Relaxed structures from a DFT study of Be on In's site at the P core of the Lomer edge dislocation in InP (F-43m)

They can include metastable forms and reference structures, such as a clean host or a free molecule. Learned potentials proposed many of the starting structures, and made any amorphous part.

The defect in the dipole's cell (BeIn279P280, charge -1), relaxed in r2SCAN:
560
Lattice="20.6708 -20.9767 -2.0937 20.6722 20.9767 2.0832 0 0 16.707" pbc="T T T"
In 20.697 -18.764 -0.006
P 22.858 -17.258 -0.006
P 18.719 -17.216 -0.005
In 21.263 -12.775 -0.005
In 25.401 -12.796 -0.007
In 17.207 -12.65 -0.004
In 13.13 -12.453 -0.004
P 23.347 -11.261 -0.006
P 27.557 -11.339 -0.006
P 19.282 -11.203 -0.005
P 11.022 -11.097 -0.003
P 15.23 -11.101 -0.004
In 8.95 -6.917 -0.002
In 13.093 -6.917 -0.003
In 17.19 -6.832 -0.004
In 21.207 -6.738 -0.005
In 25.373 -6.726 -0.004
In 29.642 -6.585 0.026
In 33.745 -6.584 0.027
P 11.021 -5.536 -0.002
P 6.931 -5.434 -0.002
P 15.112 -5.434 -0.003
P 19.128 -5.229 -0.005
P 23.243 -5.225 -0.006
P 27.426 -5.171 -0.001
P 35.96 -5.171 -0.002
In 9.652 -1.224 -0.003
In 12.392 -1.224 -0.001
In 1.559 -0.766 0.001
In 5.721 -0.845 -0.001
In 16.323 -0.845 -0.004
In 20.485 -0.767 -0.004
In 24.709 -0.737 0.003
In 38.679 -0.736 -0.001
In 29.032 -0.729 0.064
In 34.358 -0.728 0.064
P 31.693 -4.929 0.208
P 20.221 -20.211 2.082
In 18.999 -15.75 2.082
In 23.124 -15.782 2.082
P 21.107 -14.252 2.082
P 25.281 -14.307 2.082
P 17.115 -14.084 2.084
In 19.298 -9.755 2.084
In 23.368 -9.756 2.082
In 27.56 -9.782 2.081
In 11.022 -9.693 2.086
In 15.218 -9.696 2.084
P 8.922 -8.325 2.087
P 13.121 -8.324 2.085
P 17.271 -8.255 2.084
P 25.454 -8.253 2.082
P 21.315 -8.219 2.083
P 29.626 -8.193 2.081
In 11.022 -4.127 2.086
In 7.061 -4.015 2.087
In 14.983 -4.015 2.085
In 18.906 -3.763 2.083
In 23.041 -3.735 2.082
Be 31.688 -3.668 2.08
In 27.345 -3.636 2.081
In 36.041 -3.634 2.079
P 9.071 -2.577 2.086
P 12.973 -2.577 2.087
P 5.25 -2.28 2.087
P 16.793 -2.279 2.084
P 29.551 -2.255 2.081
P 33.837 -2.254 2.079
P 20.893 -2.223 2.083
P 25.079 -2.215 2.082
P 38.309 -2.215 2.078
In 8.504 2.011 2.087
In 13.541 2.011 2.085
In 4.209 2.183 2.088
In 17.836 2.183 2.083
In 22.019 2.212 2.083
In 26.115 2.229 2.082
In 37.274 2.23 2.078
In 29.917 2.744 2.08
In 33.472 2.744 2.08
P 11.022 3.212 2.086
P 6.458 3.614 2.087
P 15.586 3.614 2.084
P 19.858 3.718 2.083
P 23.998 3.759 2.083
P 27.811 4.064 2.081
P 35.577 4.064 2.079
P 31.694 4.46 2.08
In 8.947 8.02 2.086
In 13.098 8.02 2.085
In 17.315 8.18 2.084
In 21.454 8.201 2.083
In 25.509 8.326 2.082
In 29.586 8.524 2.081
P 11.022 9.616 2.086
P 15.158 9.638 2.086
P 19.369 9.715 2.084
P 23.434 9.773 2.082
P 27.485 9.875 2.082
In 25.525 14.144 2.082
In 21.508 14.238 2.084
In 17.342 14.251 2.087
P 23.587 15.748 2.083
P 19.472 15.752 2.084
P 31.693 -4.929 3.953
In 29.642 -6.585 4.135
In 33.745 -6.584 4.133
In 29.032 -0.729 4.098
In 34.358 -0.728 4.095
In 20.697 -18.765 4.168
P 22.857 -17.258 4.17
P 18.717 -17.218 4.168
In 21.263 -12.775 4.171
In 25.401 -12.796 4.17
In 17.207 -12.65 4.172
In 13.13 -12.453 4.173
P 23.347 -11.261 4.17
P 27.557 -11.339 4.168
P 19.282 -11.204 4.172
P 11.022 -11.098 4.174
P 15.23 -11.101 4.173
In 8.95 -6.917 4.175
In 13.093 -6.917 4.174
In 17.19 -6.833 4.173
In 21.207 -6.738 4.17
In 25.373 -6.726 4.167
P 11.021 -5.536 4.175
P 6.932 -5.434 4.175
P 15.112 -5.434 4.173
P 19.128 -5.229 4.172
P 23.243 -5.225 4.17
P 27.426 -5.171 4.163
P 35.96 -5.171 4.16
In 9.652 -1.224 4.174
In 12.392 -1.224 4.176
In 1.559 -0.766 4.174
In 5.721 -0.845 4.175
In 16.323 -0.845 4.172
In 20.485 -0.766 4.169
In 24.709 -0.737 4.161
In 38.679 -0.737 4.157
P 7.934 0.618 4.175
P 14.109 0.618 4.173
P 3.749 0.737 4.176
P 18.295 0.737 4.171
P 22.495 0.765 4.169
P 26.74 0.803 4.157
P 36.65 0.805 4.154
P 30.578 1.353 4.161
P 32.812 1.354 4.161
In 11.022 4.81 4.174
In 6.655 5.109 4.175
In 15.39 5.108 4.173
In 19.592 5.194 4.171
In 23.718 5.226 4.169
In 27.699 5.499 4.167
In 35.689 5.499 4.166
In 31.694 5.815 4.167
P 8.921 6.45 4.174
P 13.124 6.449 4.173
P 17.434 6.669 4.172
P 21.609 6.724 4.171
P 25.601 6.892 4.17
P 29.591 7.13 4.169
P 33.797 7.131 4.168
In 11.022 11.186 4.174
In 15.156 11.195 4.173
In 19.347 11.22 4.172
In 23.418 11.221 4.17
In 27.498 11.28 4.17
P 17.262 12.724 4.173
P 25.444 12.721 4.17
P 13.09 12.783 4.173
P 21.401 12.757 4.171
In 19.676 17.242 4.172
In 23.81 17.213 4.171
P 21.824 18.754 4.171
In 27.566 -9.773 6.247
P 29.634 -8.171 6.229
In 27.272 -3.662 6.25
In 36.113 -3.663 6.247
In 31.694 -3.537 6.158
P 29.374 -2.124 6.248
P 34.013 -2.123 6.245
In 26.12 2.228 6.24
In 37.269 2.229 6.236
In 29.917 2.737 6.245
In 33.471 2.738 6.245
P 20.228 -20.208 6.259
In 18.998 -15.751 6.256
In 23.124 -15.782 6.258
P 21.107 -14.253 6.258
P 25.281 -14.307 6.258
P 17.115 -14.085 6.26
In 19.298 -9.756 6.26
In 23.369 -9.757 6.258
In 31.694 -9.784 6.251
In 11.022 -9.694 6.263
In 15.217 -9.697 6.262
P 8.922 -8.325 6.263
P 13.121 -8.325 6.262
P 17.271 -8.256 6.261
P 25.454 -8.25 6.255
P 21.315 -8.22 6.259
In 11.022 -4.127 6.263
In 7.063 -4.015 6.263
In 14.981 -4.015 6.261
In 18.9 -3.764 6.26
In 23.022 -3.737 6.257
P 9.072 -2.576 6.262
P 12.972 -2.577 6.264
P 5.254 -2.279 6.264
P 16.79 -2.279 6.261
P 20.883 -2.221 6.259
P 25.051 -2.207 6.256
P 38.335 -2.207 6.252
In 8.504 2.011 6.263
In 13.54 2.011 6.261
In 4.209 2.183 6.264
In 17.835 2.183 6.259
In 22.018 2.212 6.256
P 11.022 3.212 6.263
P 6.458 3.614 6.263
P 15.586 3.614 6.261
P 19.858 3.718 6.26
P 23.999 3.757 6.255
P 27.814 4.062 6.254
P 35.574 4.063 6.253
P 31.694 4.455 6.251
In 8.947 8.02 6.263
In 13.098 8.02 6.262
In 17.315 8.18 6.261
In 21.454 8.201 6.259
In 25.509 8.326 6.258
In 29.586 8.523 6.257
P 11.022 9.616 6.262
P 15.158 9.638 6.26
P 19.369 9.715 6.26
P 23.434 9.773 6.259
P 27.485 9.875 6.258
In 25.525 14.144 6.259
In 21.508 14.238 6.259
In 17.342 14.25 6.258
P 23.588 15.748 6.259
P 19.472 15.752 6.26
In 20.701 -18.764 8.348
P 22.86 -17.256 8.348
P 18.724 -17.213 8.348
In 21.262 -12.776 8.348
In 25.403 -12.793 8.345
In 17.206 -12.652 8.349
In 13.129 -12.458 8.35
P 23.346 -11.261 8.346
P 27.56 -11.332 8.339
P 19.281 -11.205 8.348
P 15.229 -11.104 8.349
In 17.189 -6.833 8.349
In 21.204 -6.74 8.347
In 25.364 -6.731 8.345
In 29.594 -6.644 8.335
In 33.794 -6.644 8.335
P 15.111 -5.434 8.35
P 19.126 -5.228 8.348
P 23.239 -5.224 8.347
P 27.419 -5.173 8.344
P 35.968 -5.173 8.342
P 31.694 -5.047 8.309
In 16.32 -0.845 8.349
In 20.479 -0.766 8.348
In 24.691 -0.737 8.345
In 28.976 -0.662 8.335
In 34.411 -0.662 8.333
In 38.695 -0.737 8.34
P 18.291 0.738 8.349
P 22.487 0.768 8.347
P 26.707 0.823 8.344
P 36.68 0.824 8.34
P 30.578 1.37 8.344
P 32.811 1.37 8.344
In 15.389 5.108 8.349
In 19.591 5.194 8.348
In 23.718 5.225 8.344
In 27.699 5.497 8.343
In 35.689 5.497 8.341
In 31.694 5.811 8.339
P 17.434 6.669 8.349
P 21.609 6.723 8.347
P 25.601 6.891 8.345
P 29.591 7.127 8.344
P 33.796 7.128 8.343
In 15.15 11.205 8.339
In 19.347 11.22 8.348
In 23.418 11.221 8.347
In 27.498 11.279 8.347
P 17.261 12.726 8.347
P 25.445 12.721 8.347
P 13.081 12.806 8.321
P 21.4 12.757 8.348
In 19.693 17.24 8.346
In 23.816 17.213 8.347
P 21.833 18.756 8.348
P 11.022 -11.101 8.35
In 8.95 -6.918 8.351
In 13.093 -6.917 8.35
P 11.021 -5.536 8.351
P 6.932 -5.434 8.351
In 9.652 -1.224 8.351
In 12.392 -1.224 8.353
In 1.565 -0.766 8.352
In 5.723 -0.845 8.352
P 7.936 0.619 8.352
P 14.108 0.619 8.351
P 3.752 0.738 8.353
In 11.022 4.811 8.351
In 6.655 5.109 8.352
P 13.124 6.45 8.35
P 8.921 6.45 8.351
P 20.228 -20.208 10.437
In 18.998 -15.751 10.44
In 23.126 -15.78 10.437
P 21.107 -14.252 10.437
P 25.284 -14.302 10.435
P 17.115 -14.085 10.439
In 19.297 -9.756 10.437
In 23.366 -9.758 10.435
In 27.556 -9.787 10.435
In 11.022 -9.695 10.438
In 15.217 -9.697 10.437
P 8.922 -8.325 10.439
P 13.121 -8.325 10.438
P 17.271 -8.256 10.437
P 25.453 -8.253 10.435
P 21.314 -8.22 10.436
P 29.625 -8.193 10.434
In 11.022 -4.127 10.44
In 7.063 -4.016 10.44
In 14.981 -4.016 10.438
In 18.899 -3.764 10.437
In 23.019 -3.738 10.436
In 27.267 -3.664 10.435
In 36.12 -3.665 10.433
In 31.694 -3.522 10.434
P 9.072 -2.576 10.439
P 12.972 -2.577 10.441
P 5.254 -2.279 10.441
P 16.789 -2.279 10.437
P 20.882 -2.22 10.437
P 25.049 -2.207 10.436
P 38.338 -2.206 10.432
P 29.368 -2.119 10.434
P 34.02 -2.119 10.433
In 8.504 2.012 10.441
In 13.539 2.012 10.439
In 4.211 2.184 10.442
In 17.833 2.184 10.437
In 22.014 2.213 10.437
In 26.108 2.242 10.435
In 37.279 2.242 10.432
In 29.918 2.749 10.434
In 33.47 2.749 10.434
P 11.022 3.214 10.44
P 6.46 3.616 10.441
P 15.585 3.615 10.439
P 19.855 3.72 10.438
P 23.991 3.763 10.436
P 27.812 4.066 10.434
P 35.576 4.067 10.433
P 31.694 4.465 10.434
In 8.947 8.023 10.438
In 13.098 8.023 10.437
In 17.312 8.183 10.435
In 21.454 8.2 10.436
In 25.509 8.324 10.435
In 29.587 8.519 10.434
P 11.022 9.621 10.434
P 15.156 9.645 10.431
P 19.37 9.714 10.437
P 23.435 9.772 10.435
P 27.487 9.872 10.435
In 25.527 14.144 10.435
In 17.353 14.245 10.436
In 21.512 14.237 10.436
P 23.589 15.748 10.436
P 19.477 15.753 10.436
In 20.698 -18.764 12.528
P 22.858 -17.257 12.524
P 18.717 -17.218 12.529
In 21.263 -12.775 12.525
In 25.404 -12.793 12.526
In 17.207 -12.65 12.527
In 13.13 -12.453 12.527
P 23.347 -11.26 12.525
P 27.56 -11.331 12.53
P 19.282 -11.203 12.526
P 11.022 -11.098 12.527
P 15.23 -11.101 12.526
In 8.95 -6.918 12.528
In 13.093 -6.918 12.527
In 17.189 -6.833 12.526
In 21.204 -6.74 12.525
In 25.364 -6.731 12.525
In 29.594 -6.644 12.533
In 33.794 -6.644 12.532
P 11.021 -5.536 12.528
P 6.932 -5.434 12.528
P 15.111 -5.435 12.527
P 19.126 -5.229 12.525
P 23.239 -5.224 12.525
P 27.419 -5.173 12.525
P 35.968 -5.173 12.524
In 9.652 -1.224 12.528
In 12.392 -1.224 12.53
In 1.565 -0.766 12.531
In 5.723 -0.845 12.53
In 16.32 -0.845 12.526
In 20.479 -0.766 12.526
In 24.692 -0.737 12.527
In 28.976 -0.662 12.534
In 34.411 -0.662 12.533
In 38.695 -0.738 12.524
P 7.936 0.619 12.529
P 14.108 0.619 12.527
P 3.753 0.738 12.53
P 18.291 0.738 12.525
P 22.487 0.768 12.525
P 26.707 0.823 12.527
P 36.68 0.824 12.523
P 30.578 1.37 12.524
P 32.811 1.37 12.523
In 11.022 4.814 12.528
In 6.656 5.111 12.529
In 15.389 5.111 12.527
In 19.589 5.197 12.526
In 23.718 5.225 12.528
In 27.698 5.497 12.526
In 35.689 5.498 12.524
In 31.694 5.811 12.528
P 8.921 6.454 12.528
P 13.123 6.454 12.527
P 17.431 6.674 12.526
P 21.608 6.724 12.526
P 25.601 6.891 12.525
P 29.591 7.127 12.525
P 33.796 7.128 12.523
In 11.023 11.18 12.527
In 15.16 11.19 12.527
In 19.35 11.219 12.525
In 23.419 11.221 12.524
In 27.499 11.279 12.522
P 17.263 12.724 12.526
P 25.445 12.721 12.523
P 13.091 12.783 12.527
P 21.402 12.757 12.525
In 19.697 17.239 12.525
In 23.817 17.212 12.524
P 21.834 18.756 12.525
P 31.694 -5.047 12.558
P 20.221 -20.211 14.615
In 23.124 -15.782 14.613
In 18.999 -15.75 14.615
P 21.108 -14.252 14.613
P 25.281 -14.307 14.612
P 17.115 -14.084 14.614
In 19.298 -9.755 14.614
In 23.369 -9.756 14.613
In 27.566 -9.772 14.622
In 31.694 -9.784 14.616
In 11.022 -9.693 14.616
In 15.218 -9.696 14.615
P 8.921 -8.325 14.617
P 13.122 -8.324 14.615
P 17.272 -8.255 14.615
P 25.455 -8.25 14.615
P 21.316 -8.219 14.614
P 29.634 -8.171 14.64
In 11.022 -4.127 14.616
In 7.063 -4.016 14.617
In 14.981 -4.016 14.615
In 18.9 -3.764 14.614
In 23.022 -3.737 14.615
In 27.272 -3.662 14.62
In 36.113 -3.663 14.619
P 9.072 -2.576 14.616
P 12.972 -2.577 14.618
P 5.254 -2.279 14.618
P 16.79 -2.279 14.614
P 20.883 -2.221 14.614
P 25.051 -2.207 14.615
P 38.335 -2.207 14.611
P 29.374 -2.124 14.621
P 34.013 -2.123 14.621
In 8.504 2.012 14.617
In 13.54 2.011 14.615
In 4.21 2.184 14.619
In 17.835 2.184 14.614
In 22.018 2.212 14.616
In 26.119 2.228 14.631
In 37.27 2.229 14.628
In 29.917 2.737 14.622
In 33.471 2.739 14.622
P 11.022 3.214 14.616
P 6.459 3.615 14.617
P 15.586 3.615 14.615
P 19.858 3.719 14.614
P 23.999 3.757 14.617
P 27.814 4.062 14.615
P 35.574 4.063 14.613
P 31.694 4.455 14.617
In 8.947 8.023 14.618
In 13.098 8.023 14.617
In 17.312 8.184 14.617
In 21.453 8.201 14.614
In 25.509 8.327 14.613
In 29.585 8.523 14.612
P 11.023 9.621 14.621
P 15.155 9.645 14.622
P 19.369 9.716 14.615
P 23.434 9.773 14.613
P 27.485 9.875 14.612
In 25.527 14.144 14.612
In 17.353 14.245 14.616
In 21.512 14.237 14.614
P 23.589 15.748 14.613
P 19.477 15.753 14.614
In 31.694 -3.537 14.709
P 7.935 0.618 16.705
P 14.109 0.618 16.704
P 3.749 0.737 16.707
P 18.295 0.737 16.702
P 22.494 0.765 16.702
P 26.74 0.803 16.714
P 36.65 0.805 16.71
P 30.578 1.353 16.706
P 32.812 1.354 16.706
In 11.022 4.811 16.704
In 6.655 5.109 16.706
In 15.389 5.109 16.703
In 19.592 5.195 16.702
In 23.717 5.226 16.703
In 27.699 5.499 16.702
In 35.689 5.499 16.7
In 31.694 5.815 16.701
P 13.124 6.45 16.704
P 8.921 6.45 16.705
P 17.434 6.669 16.703
P 21.609 6.724 16.702
P 25.601 6.892 16.7
P 29.591 7.13 16.7
P 33.797 7.131 16.699
In 15.15 11.205 16.714
In 19.347 11.22 16.703
In 23.418 11.222 16.701
In 27.498 11.28 16.7
P 17.261 12.726 16.706
P 25.444 12.721 16.701
P 13.081 12.807 16.733
P 21.4 12.757 16.702
In 19.693 17.24 16.704
In 23.816 17.212 16.702
P 21.833 18.756 16.702
